First-principles data

| Crystal | System | Method | Remark | Result |
|---|---|---|---|---|
| bare Rh(111) | C atom (in C2H5S; bonded to 3 H and C) of reacted EtSH (split into C2H5S (on Rh) and H (on Rh)), coverage 1.01 per nm² | r²SCAN ΔSCF on r²SCAN+rVV10 geometries | its lab check passed, but had no case like this; other products may be lower | C 1s core-level binding energy relative to E_F (calibrated against one experimental peak) 284.90 eV |
| p(2×2) asymmetric-dimer reconstruction of clean Si(100) | C atom (bonded to 2 C and O) of intact adsorbed hexafluoroacetylacetone (enol), surface concentration Γ = 0.85 nm⁻² | HSE06 ΔSCF on r²SCAN+rVV10 geometries | its lab check passed, but had no case like this; less sure, as electrons probably drifted into a level that the hole pulls down | C 1s binding energy (referenced to the vacuum level of the adsorbate-free surface, calibrated to one measured line) 291.83 eV |
| low-cristobalite SiO2 (101) facet terminated by single silanols at 4.9/nm² | C atom (in C4H12NSi; bonded to 3 H and N; one of 2 alike) of the adsorbed product of the step O-H* + SiMe2(NMe2)2 → O-SiMe2(NMe2)* + HNMe2, surface concentration Γ = 0.61 nm⁻² | r²SCAN ΔSCF on r²SCAN+rVV10 geometries | its lab check passed, but had no case like this; the product may have lower forms | C 1s binding energy (referenced to the vacuum level of the adsorbate-free surface, calibrated to one measured line) 291.25 eV |
| gaseous aniline | C atom (bonded to N and 2 C), isolated gas-phase molecule | r²SCAN ΔSCF on r²SCAN+rVV10 geometries | - | C 1s binding energy (referenced to the vacuum level, calibrated to one measured line) 291.34 eV; C 1s chemical shift referenced to the carbon atom bonded to 4 H in the free CH4 molecule 0.50 eV; C 1s CLS in the initial-state approximation, relative to C bonded to 4 H in an isolated CH4 molecule 1.75 eV; final-state component ΔE_final of the C 1s shift from C bonded to 4 H in CH4 gas -1.25 eV |